monoclinic HfO2(001) after amination, bearing bridging NH2 at 3.8 nm⁻² and bridging OH at 3.8 nm⁻², band of the symmetric Si-C stretch of CH3 bonded to Si (one mode per cell) at the reacting site after the step N-H* + SiMe3(NMe2) → N-SiMe3* + HNMe2, 1.1 nm² per periodic cell / GGA-PBEsol (remark: such values missed their lab check in r2SCAN+rVV10; the product may have lower forms) / harmonic wavenumber: 608 cm^-1
theta-alumina, Si–Hf complex (Si(Al)–Hf(Al)), charge +1, spin 1/2, on the Al site with 4 O at a mean 1.77 Å and the Al site with 6 O at a mean 1.93 Å, about Cs symmetry, nucleus: O with 2 Al at 1.76 to 1.81 Å and 1 Hf at 2.04 Å, 2.04 Å from the atom with the most spin, mean of 2 alike / DD-PBE0 on HSE06 geometries (remark: this charge is never the stable one) / isotropic part of the ¹⁷O hyperfine tensor: -26.8 MHz / axial component of the ¹⁷O hyperfine tensor, (A∥ − A_iso)/2: -8.36 MHz / e²qQ/h for ¹⁷O: -1.39 MHz / integrated spin magnetization in the atom's Voronoi volume: 0.078 electrons
bare SnO2(110) in the rutile structure, ordered monolayer of the thiol C12H10S (R-SH → RS* + H*, R = biphenyl-4-yl, H* on a surface anion), Γ = 4.66 molecules nm⁻², 2/cell / rev-vdW-DF2 (remark: not checked against measurements; sensitive to the slab's thickness) / per-molecule reaction energy ΔEr (from the uncoated surface and gaseous reactant, ΔEr < 0 favorable): -1.92 eV / ΔE_rxn per unit area (vs uncoated surface + gas, negative if exothermic): -8.9 eV/nm²
the reaction Al(CH3)3* → Al(CH3)2* + CH3* on Al-terminated Al3Ti(110) precovered with 17.1 Al per nm², 1.4 nm² cell / harmonic transition-state theory on RPBE//rev-vdW-DF2 (remark: the surface itself rearranges; the reactant is unbound in this method, so this means little) / log10 k_fwd (s⁻¹) at 200 °C: 11.7 / log10 k_fwd (s⁻¹) at 300 °C: 12.0 / log10 k_fwd (s⁻¹) at 400 °C: 12.1